DFT results

rev-vdW-DF2 predicts that Sb₂B₂N₃P (R3m) (remark: doubtful: the average over energy may be far from the value at the Fermi level itself, and can even change the other way) has a DOS near EF (about ±0.2 eV) of 0.275 states/eV per atom.

PBEsol gives IrAl₈ (I4/mmm) (-1.5% biaxial strain in the (110) plane) a DOS near EF (about ±0.2 eV) of 0.434 states/eV per atom, a total energy per atom referenced to zero strain of 4.378 meV per atom and an average in-plane stress (tensile positive) of -3.349 GPa.

r²SCAN predicts that TaCoNiGa (F4̄3m) (on the lattice of TaCoNiAl) has a DOS near EF (about ±0.2 eV) of 0.655 states/eV per atom, a mean Fermi velocity ⟨vF⟩ of 2.947 10⁵ m/s, a spin polarisation near the Fermi level of -62.96 %, a C11 of 199.2 GPa, a C12 of 215.6 GPa and a C44 of 124.1 GPa.

BEEF-vdW predicts that Co₂PtNi₄ (Imm2) has a DOS near EF (about ±0.2 eV) of 1.156 states/eV per atom, a spin polarisation near the Fermi level of -73.23 % and a largest atomic spin magnetic moment of 1.771 μB.

r²SCAN predicts that Fe₈Ag (I4/mmm) (spins ferromagnetic) has a DOS near EF (about ±0.2 eV) of 0.654 states/eV per atom, a spin polarisation near the Fermi level of -61.25 % and a largest atomic spin magnetic moment of 2.840 μB.

LDA predicts that MgSrCaFeO₆ (F4̄3m) has a DOS near EF (about ±0.2 eV) of 0.358 states/eV per atom, a spin polarisation near the Fermi level of -76.18 % and a largest atomic spin magnetic moment of 2.237 μB.

PBEsol gives La₂TiZnAs₂O₂ (P4̄m2) a DOS near EF (about ±0.2 eV) of 0.531 states/eV per atom, a Voigt–Reuss–Hill shear modulus of 44.47 GPa, a VRH-averaged elastic modulus E of 113.4 GPa, a C11 of 163.5 GPa, a C12 of 57.38 GPa and a C13 of 54.38 GPa.

r²SCAN gives Pt3HgIn2 (P4/mmm) (+3% biaxial strain in the (001) plane) a DOS near EF (about ±0.2 eV) of 0.414 states/eV per atom and an average in-plane stress (tensile positive) of 0.521 GPa.